crystal; space group; system; functional; electron work function [eV]
(331) MoRu₂Ti surface; Fm-3m, cubic; -; PBEsol; 4.36
(211) Ge₃Sc surface; Pm-3m, cubic; -; r²SCAN; 4.03
TiSe₂ (titanium diselenide); R-3m, rhombohedral; (0001) surface plane; r2SCAN+D4; 5.50
Ta3Ge; I-4; (110) surface; r²SCAN; 3.88
(10-10) Re₃RuY₂ surface; P6₃/mmc, hexagonal; -; r²SCAN; 2.97
(10-4) CFeMn₂ surface; P2₁/c, monoclinic; -; r²SCAN; 4.71
(211) Cu₂LiSn surface; Pmmn, orthorhombic; -; r²SCAN; 4.08
(001) As₃SbSn₂ surface; I4/mmm, tetragonal; -; r2SCAN+rVV10; 4.37
(10-14) C₂LuTa surface; R-3m, rhombohedral; -; r²SCAN; 3.94
NbRhGe; Pnma; (012) surface; r2SCAN+rVV10; 4.42
(120) CoNi₄ surface; I4/m, tetragonal; -; r²SCAN; 4.38
(110) Ir₄Si₅ surface; P2₁/m, monoclinic; -; r²SCAN; 4.80
(01-15) AlInLi₂ surface; R-3m, rhombohedral; -; r²SCAN; 3.52
(201) Ir₃LiO₈ surface; C2/m, monoclinic; -; r²SCAN; 6.64
(021) PtScZn surface; Cmcm, orthorhombic; -; r²SCAN; 3.38
(116) Co₄Fe₄Ga₂TiZn surface; I-4m2, tetragonal; -; r²SCAN; 4.59